Simulation summary

| compound | symmetry | system | functional | remark | result |
|---|---|---|---|---|---|
| isolated system of one neutral lithium atom and one neutral tellurium atom | - | for the lowest state found, signed by the polarity of the tellurium end | scalar-relativistic r²SCAN | - | dipole moment at R = 0.8 Å 0.77 D; dipole moment at R = 0.9 Å 0.61 D; dipole moment at R = 1 Å 0.14 D; dipole moment at R = 1.1 Å -0.71 D; dipole moment at R = 1.2 Å -1.71 D; dipole moment at R = 1.3 Å -2.44 D |
| Pca2_1 HfO<sub>2</sub> (101) slab in vacuum (8 cation layers) | - | polar direction c, N-for-O substitution on the positive side and F-for-O on the negative side, each at 1 per 36 Å² | r²SCAN+rVV10 | not checked against measurements | mean bond length of N bound to 4 cations (inside the film) 2.14 Å; mean Bader charge of N bound to 4 cations (inside the film) -1.65 e |
| wet-etch step in which aqueous HF<sub>2</sub>⁻ and NH<sub>4</sub>⁺ together break the Si-O bond of the SiO<sub>2</sub> model Si(OSiH<sub>3</sub>)<sub>2</sub>(OH)-OSiH<sub>3</sub> | - | 3 extra explicit H2O, [preassociated etchant] = 1 M, associative mechanism | ωB97M-V/C-PCM//B3LYP-D4 | this method missed its lab check | effective activation Gibbs energy at 25 °C (maximum rise above the lowest preceding minimum, reactants included) 59.6 kJ/mol; per-bond log10 TST rate (rate in s⁻¹) for 1 M preassociated etchant at T = 25 °C 2.4 |
| gas-phase reaction Zn(C2H5)(hfac) → ZnH(hfac) + C2H4 | - | hfac: hexafluoroacetylacetonate | optB88-vdW//PBE0-D3(BJ) | the same calculation in ωB97M-V missed its lab check | enthalpy of reaction at 298 K 95.7 kJ/mol |
| diamond cubic Si | Fd-3m | substitutional N dopant, charge 0, spin 1/2, about C3v symmetry, nucleus: Si with 4 Si at 2.35 Å, 3.73 Å from the atom with the most spin, mean of 3 alike | r²SCAN on HSE06 geometries | - | Voronoi spin population of the atom 0.034 electrons |
| the gas-phase dissociation GaCl(NEtMe) → Ga(NEtMe) + Cl | - | - | ωB97M-V//ωB97X-D3(BJ) | not checked against measurements | BDE at 0 K 2.43 eV |
| rutile-type TiO<sub>2</sub> with 1 Y and 1 Sb substituted on the Ti sublattice per 8-formula-unit cell | - | lowest-energy config. found, stress = 0, SG C2/m, ideal rutile axes a ≤ b | r²SCAN+rVV10 | not checked against measurements | lattice constant a 4.677 Å; b-axis length 4.677 Å; cell length c 3.062 Å; formula-unit volume 33.48 Å³; maximum angular distortion of the unit cell from 90° 1.6 degrees |
| the gas-phase dissociative electron attachment e⁻ + Hf(CF3)Cl3 → Hf(CF3)Cl2 + Cl⁻ | - | - | r²SCAN-D4//ωB97X-D3(BJ) | not checked against measurements | thermochemical threshold E<sub>th</sub>(0 K) 1.86 eV |
| single In-for-Si substitution 4.4 Å under the mixed Co–Si termination of CoSi(100) | - | - | rev-vdW-DF2 | - | vertical position of In above the clean surface's outermost atoms -4.35 Å; In offset from the lattice site 0.04 Å; distance between In and the closest Co atom 2.47 Å; distance between In and the closest Si atom 2.76 Å; atoms-in-molecules (AIM) charge of indium 0.43 e; maximum host-atom displacement 0.20 Å |
| 4H-SiC | - | Hg atom occupying a Si lattice site, Si_h site, net magnetic moment 1 μB when the charge is -1 and 0 μB when it is -2 | HISS | from an extrapolated curve; such barriers missed their lab check, and real ones can be far lower | height of the crossing point above the initial-state minimum in the configuration coordinate diagram, hole capture at q = -2 1.93 eV |
| monoclinic (P21/c) Hf0.5Zr0.5O2 with Al on 6.25% of the cation sites and compensating vacancies on 1.56% of the O sites | - | clamped to the polar phase's (001) plane at -1% biaxial strain, in its own lowest orientation, one quasi-random Hf15Zr15Al2O63 cell | r²SCAN | not checked against measurements | total energy difference with respect to the Pca2_1 ferroelectric film -37.1 meV per formula unit |
| clean amorphous InGaZnO<sub>4</sub> | - | C atom (in C2H5Zn; bonded to 3 H and C) of reacted ZnEt2 (split into C2H5Zn (on O) and C2H5 (on In)), surface coverage 0.86 nm⁻² | HSE06 ΔSCF on r²SCAN+rVV10 geometries | not checked against measurements; one small patch, and a learned potential made the glass; other products may be lower | core-level C 1s binding-energy shift (relative to C bonded to 3 H and C in gaseous ZnEt2) -0.75 eV |
| clean InP(110) | - | etch step HBr(g) → Br (on 1 In) + H (on 1 P) (HBr splitting its H-Br bond, starting over In and P), simulation cell with a 1.47 nm² cross-section parallel to the surface | rev-vdW-DF2//r²SCAN+rVV10 | not checked against measurements | adsorption energy E<sub>ads</sub> prior to reaction, with negative values for exothermic adsorption -0.35 eV; ΔE<sub>rxn</sub> (separated reactants → product) -1.44 eV; ΔE of the same dissociation (separated reactants → most stable product found, not necessarily bonded as written) -1.56 eV |
| gas-phase dissociative electron attachment e⁻ + SiCl4(NHMe2) → SiCl4⁻ + HNMe2 | - | - | ωB97M-V//ωB97X-D3(BJ) | not checked against measurements | thermochemical threshold E<sub>th</sub>(0 K) -0.48 eV |
| bare TiN(100) | - | reaction TiCl4 → TiCl4* (between the inhibitors) at a full inhibitor layer of acetylacetone (enol) (bound by Hacac → C5H7O2* + ½ H2; 3.4 per nm²), less one molecule per cell,, 1.78 nm² cell | r²SCAN+rVV10 | not checked against measurements; the top may be a constrained point on the way into the layer | ΔE‡ relative to the separated reactants -1.14 eV |
| Ru(0001) (clean surface) | - | reaction SiMe3(OMe) → SiMe3* + OMe* (SiMe3(OMe) = methoxytrimethylsilane), cell footprint 1.01 nm² | RPBE//r²SCAN+rVV10 | not checked against measurements | energy of the adsorbed products relative to the separated reactants, with surface annealing 0.77 eV |
| thermal ALD of NiSi on Ni/Si-terminated NiSi(111) using Ni(CO)<sub>4</sub>, SiH<sub>4</sub> and H<sub>2</sub> in sequence | - | doses: 10 Pa for 2 s then 100 Pa for 10 s then 100 Pa for 10 s, with 5 s purges | a mean-field microkinetic model on optB88-vdW//rev-vdW-DF2 (worse than guessing on published processes) | this model missed its lab check; growth from the precursor alone may be false; the model has no sink for the precursor's carbon, so any that stays limits growth; no sign that the precursor is stable | top of the ALD temperature window over a 50 to 400 °C sweep 200 °C |
| Ti4 cluster on Cu(100) | - | most stable horizontal arrangement | r²SCAN+rVV10 | its magnetic state differs between methods | d<sub>min</sub>(Ti-Ti) in the cluster 2.57 Å; distance to the nearest surface Cu atom 2.54 Å; Bader net charge on the supported cluster (positive = electron-deficient) 2.61 e; Σm_Hirshfeld over the cluster atoms (spin only) 6.4 μ_B; cluster–support adhesion energy, E<sub>adh</sub> (gas-phase cluster fixed in the adsorbed geometry as reference, positive for binding) 10.70 eV |
| B4 ZnO | - | diffusion of the In<sub>Zn</sub>-Vac<sub>Zn</sub> complex, path: the lowest for long-range travel within one plane, charge -1 | PBEsol | not checked against measurements | migration barrier 1.13 eV |
| reaction MoHCp(CO)3(g) → Mo(s) + 5/2 C2H2(g) + 3 CO(g) + 1/2 H2(g) | - | - | ωB97M-V with measured sublimation enthalpies | this method missed its lab check | reaction enthalpy at 298 K 5.77 eV |
| Co | Fm-3m | substitutional Mn-Mn pair on Co sites, 108-site supercell, 2.60 Å apart, on lattice sites 2.48 Å apart, sharing 4 host neighbours, parallel moments | r²SCAN | - | V<sub>rel</sub>(pair) − ΣV_rel(isolated defects) 0.2 Å³; maximum host-atom displacement 0.06 Å; QTAIM atomic charge q(Mn) 0.47 e; d<sub>min</sub>(Mn-Co) 2.49 Å; offset Δr(Mn) from the lattice site 0.06 Å |
| otherwise H-terminated Ge(001)-(2×1) | - | reaction Cl* + H* → HCl(g) (recombinative desorption) at the two atoms of one dimer (Ge-Cl and Si-H), cell cross-section 2.56 nm² parallel to the surface | RPBE//r²SCAN+rVV10 | not checked against measurements | energy change of reaction, final state = separated products 1.82 eV; reaction energy ΔE before by-product desorption, products adsorbed 1.99 eV; E<sub>des</sub> of the gaseous product -0.17 eV |
| gas-phase reaction In(acac)3 + HF → InF(acac)2 + Hacac | - | acac: acetylacetonato | transition-state theory on ωB97M-V//PBE0-D3(BJ) | not checked against measurements; the saddle lies below the separated products; the barrier from the reactants' complex may be much higher | lg(k′/s⁻¹) at 200 °C and 100 Pa coreactant partial pressure, pseudo-first-order 1.2; lg(k′/s⁻¹) at 300 °C and 100 Pa coreactant partial pressure, pseudo-first-order 1.4; lg(k′/s⁻¹) at 400 °C and 100 Pa coreactant partial pressure, pseudo-first-order 1.5 |
| HF on Rh(111) | - | - | optB88-vdW//rev-vdW-DF2 | the same calculation in rev-vdW-DF2 missed its lab check | E<sub>ad</sub> (negative = bound) -0.21 eV |
| erbium-doped wurtzite GaN (4.17% of cation sites) | - | σ = 0, Ga<sub>46</sub>Er<sub>2</sub>N<sub>48</sub> SQS (one configuration), homogeneous P reversal, wurtzite → h-BN-like → inverted wurtzite | r²SCAN+rVV10 | 4f levels left out | V<sub>TS</sub> per cation 22.59 Å³; axial ratio c/a of the saddle-point configuration 1.411; theoretical bandgap (at the transition state) 1.83 eV |
| wurtzite Al<sub>0.67</sub>Sc<sub>0.33</sub>N co-doped with Ca on 8.33% of cation sites and O on 8.33% of anion sites | - | zero stress, single Al<sub>28</sub>Sc<sub>16</sub>Ca<sub>4</sub>N<sub>44</sub>O<sub>4</sub> SQS, lowest-energy unconstrained switching path found, 48 f.u. reversed | r²SCAN+rVV10 | not checked against measurements | ferroelectric switching barrier 62.7 meV per formula unit |
| the gas-phase reaction NHCHCHNH → NHCHCN + H2 | - | - | transition-state theory on r²SCAN-D4//PBE0-D3(BJ) with Lindemann falloff | the same calculation in ωB97M-V missed its lab check on main-group rates | log10 of the rate constant in s⁻¹ at 300 °C in 100 Pa of N<sub>2</sub> -20.8 |
| near-interface oxygen vacancy in a-HfO<sub>2</sub>/a-SiO<sub>2</sub> | - | 2.7 Å into the amorphous HfO2 from interface 1, total charge 0, reaction: the O vacancy + H2 → 2 H on its cations | HISS | one path at one site in one model; an end point may not be fully relaxed; the path dips below its end; not checked against measurements | reaction energy -2.81 eV |
| surface reaction CH<sub>3</sub>C(O)O(ads) + O(ads) → CH<sub>2</sub>C(O)O(ads) + OH(ads) on Ir(211) | - | - | optB88-vdW//rev-vdW-DF2 | not checked against measurements | reaction energy at infinite separation of the adsorbed species 0.59 eV |
| AlI<sub>2</sub>(ads) on RuAl(100) with Al termination | - | - | r²SCAN+rVV10//rev-vdW-DF2 | the same calculation in rev-vdW-DF2 missed its lab check | reaction energy of formation from solid aluminum, gaseous HI and gaseous H<sub>2</sub> -3.15 eV |
| aqueous [SiF4(H2O)2] | - | octahedral, singlet | B3LYP-D4/C-PCM with no outer waters | - | maximum harmonic frequency ω<sub>max</sub> 3788 cm⁻¹ |
| Li<sub>2</sub>AuTl | F-43m | at the r2SCAN equilibrium geometry | r²SCAN | the lattice has imaginary phonons at 295 K in one or more functionals | resistivity–mean free path product, constant-λ approximation 10.7 ×10⁻¹⁶ Ω m² |